Within HSE06 hybrid DFT, MgRh4Zn3 (R-3m) is found to have a theoretical bandgap of 0.0 eV.

Within HSE06 hybrid DFT, InGa₃P₂Sb₂ (P-4m2, #115) is found to have a theoretical bandgap of 0.7 eV.

Within HSE06 hybrid DFT, FeCo₃Ni₈(10-10) (P-31m, #162) (film thickness 7.4 Å) is found to have a theoretical bandgap of 0.0 eV.

Within HSE12s, CoAg₂Cu₃(10-10) (P-3m1, #164) (film thickness 9.2 Å) is found to have a theoretical bandgap of 0.0 eV.

A (110) film of RuIr8 (about 12 Å thick ({100} on the underlying cubic axes), with Au for the outermost Ir) was studied in HSE06 hybrid DFT, where its theoretical bandgap equals 0.0 eV.

Within r2SCAN+rVV10, Ni₃AgAl₄ (Im-3m, #229) is found to have a theoretical bandgap of 0.0 eV.

BeZn₄S₅ (R3m, #160) was studied in GAM, where its theoretical bandgap equals 3.0 eV.

Within DFT-LDA, the (100) surface of BaIrSnGe (P4/nmm) (4.2 Å film) is found to have a theoretical bandgap of 0.0 eV.

Within HISS, the (110) surface of Y2PtIn (P4/mmm) (10.0 Å film) is found to have a theoretical bandgap of 0.0 eV.

The (100) surface of Ta3WMo2 (Cmmm) (9.2 Å film) was studied in r2SCAN meta-GGA, where its theoretical bandgap equals 0.0 eV.

Y₆Rh₂AlIn₅Ge₄ (Amm2, #38) was studied in HSE06 hybrid DFT, where its theoretical bandgap equals 0.0 eV.

Within HSE06+D3(BJ), PtPd3Te4Se4 (Cm) is found to have a theoretical bandgap of 0.0 eV.

La₂PtNiZn₄ (Amm2, #38) was studied in DFT (PBEsol), where its theoretical bandgap equals 0.0 eV.

Pt₅P₂(001) (C2/c, #15) (film thickness 7.3 Å) was studied in HSE06 hybrid DFT, where its theoretical bandgap equals 0.0 eV.

YSc₂N₃ (Pmmn, #59) was studied in HSE06 hybrid DFT, where its theoretical bandgap equals 1.0 eV.

Within DFT (PBEsol), BaWN3 (C2/m) is found to have a theoretical bandgap of 1.1 eV.